Pt(111) with adsorbed CH3CH2CH2C | optB88-vdW//rev-vdW-DF2 (remark: the same calculation in rev-vdW-DF2 missed its lab check) | formation energy (reference species: CH4(g), H2(g)) 1.90 eV